Compound  Space group  Case  Theory  Remark  Result
Cr  Pm-3n  Lu substituting for Cr (14-fold site), 3.12% Lu  HISS  -  density of states within about 0.4 eV of the Fermi level 0.453 states/eV per atom
Ti4Al3  No. 176  -  DFT (LDA)  -  density of states within about 0.4 eV of the Fermi level 0.794 states/eV per atom
TiAl3  No. 139  -  BEEF-vdW  -  density of states within about 0.4 eV of the Fermi level 0.391 states/eV per atom
SnNbVS6  No. 156  -  GAM  -  density of states within about 0.4 eV of the Fermi level 0.447 states/eV per atom; spin polarisation near the Fermi level 52.30 %; largest spin moment on one atom 1.444 μB
Ta2Ni3Rh  Amm2  -  DFT (LDA)  -  density of states within about 0.4 eV of the Fermi level 0.567 states/eV per atom
Pd5Au2Cu  Pbam  neutral Pd-on-Cu antisite, 32-atom cell  DFT-PBEsol  -  density of states within about 0.4 eV of the Fermi level 1.159 states/eV per atom
Ni3GeS2Se2  C2  Cu substituting for Ni (site 2 of 2), 1 in 12  DFT-HSE06  -  density of states within about 0.4 eV of the Fermi level 0.540 states/eV per atom
Rh3Al  No. 139  Ge substituting for Al (Ge_Al), 1 in 8  DFT (LDA)  -  density of states within about 0.4 eV of the Fermi level 0.900 states/eV per atom
Ru9Ir  P-6m2  -  DFT-HSE06  doubtful: the average over energy may be far from the value at the Fermi level itself, and can even change the other way  density of states within about 0.4 eV of the Fermi level 0.630 states/eV per atom
TiCo6P4  No. 187  C substituting for P (C_P) (6-fold site), 1 in 12  DFT-HSE06  -  density of states within about 0.4 eV of the Fermi level 0.333 states/eV per atom
MgHfPd2  No. 194  Cu substituting for Pd (Cu_Pd), 1 in 16  optB86b-vdW  -  density of states within about 0.4 eV of the Fermi level 0.597 states/eV per atom
Ti2Ag  No. 139  Na substituting for Ag (Na_Ag), 20% Na  DFT-HSE06  -  density of states within about 0.4 eV of the Fermi level 0.509 states/eV per atom
Ti6NbMoCo4  No. 139  -  WC  -  density of states within about 0.4 eV of the Fermi level 1.052 states/eV per atom
Pd2SnP  Pnma  S substituting for P, 1 in 8  HISS  -  density of states within about 0.4 eV of the Fermi level 0.225 states/eV per atom
CaPdSi  No. 14  Pt substituting for Pd (Pt_Pd), 1 in 8  DFT-HSE06  -  density of states within about 0.4 eV of the Fermi level 0.282 states/eV per atom
SrPtAl2  No. 166  neutral Pt antisite on the Al site (Pt_Al), 32-atom cell  r2SCAN+rVV10  -  density of states within about 0.4 eV of the Fermi level 0.482 states/eV per atom
Sr2CuGa  R3m  Na substituting for Sr (site 1 of 2), 1 in 14  DFT-r2SCAN  -  density of states within about 0.4 eV of the Fermi level 0.725 states/eV per atom
Ni2AlO4  I41/amd  Co substituting for Al, 1 in 4  WC  -  density of states within about 0.4 eV of the Fermi level 0.570 states/eV per atom; spin polarisation near the Fermi level 58.41 %; net spin moment of the cell 13.99 μB; largest spin moment on one atom 2.199 μB
Hf2Zr2TaS10  No. 164  neutral S vacancy (V_S) (site 1 of 5), 45-atom cell  r2SCAN+D3(BJ)  -  density of states within about 0.4 eV of the Fermi level 0.324 states/eV per atom
AlB2-type ScB2  -  O substituting for B (O_B), 1 in 16  HSE12  -  density of states within about 0.4 eV of the Fermi level 0.186 states/eV per atom
TaNb3VN5  P3m1  neutral N vacancy (site 4 of 5), 40-atom cell  DFT-PBEsol  -  density of states within about 0.4 eV of the Fermi level 0.236 states/eV per atom
Sn4S3Se2Te3  Cm  Sb substituting for Sn (next to 3 S, 2 Se and 1 Te), 1 in 8  DFT-r2SCAN  -  density of states within about 0.4 eV of the Fermi level 0.244 states/eV per atom
CaZn  Cmcm  -  DFT-r2SCAN  -  density of states within about 0.4 eV of the Fermi level 0.719 states/eV per atom
Y6BiSe5  No. 12  Te substituting for Se (Te_Se) (site 2 of 3), 1 in 15  DFT (LDA)  -  density of states within about 0.4 eV of the Fermi level 0.463 states/eV per atom